Computed values

r2SCAN predicts that the recoil ejection of AlF from the surface of rearranged form of amorphous Al2O3 with F, then modified (O replaced by 2 F: 1.8 per nm²) (kick along the outward normal to the group AlF as a whole, which has 1 Al-O and 3 Al-F bonds to the surface and whose Al lies 1.46 Å below the highest atom, 1.11 nm² cell at 0 K) (remark: a learned potential made the glass) has an aluminum–oxygen bond length to the surface before the kick of 1.77 Å, an average Al-F bond length to the surface before the kick of 1.86 Å, an initial Al-F bond length within the group of 1.65 Å, a sum of Bader charges over the group's atoms prior to recoil of 1.70 e, a net atomic charge from Bader analysis of the Al atom about to be kicked of 2.53 e and a pre-recoil average Bader net charge of the fluorine atoms bonded to it of -0.87 e.